Calculated properties

| crystal | space group | case | theory | result |
|---|---|---|---|---|
| La3Te2S | P-3m1, #164 | neutral lanthanum self-interstitial, 24-atom cell, chemical potentials of the pure elements | r2SCAN meta-GGA | energy of formation 3.86 eV |
| BaAgF6 | C2/m | - | DFT (PBEsol) | cell volume per atom 14.8 Å3/atom |
| HfFe4Ge2 (100) surface | P42/mnm, #136 | 6.9 Å thick | HSE06 hybrid DFT | electronic density of states near the Fermi level (within about 0.2 eV) 0.329 states/eV per atom; electron spin polarization in an energy window around EF -44.27 %; maximum local spin moment 3.090 Bohr magnetons |
| W6Mo | I4/mmm | - | HSE06 hybrid DFT | calculated energy band gap 0.00 eV |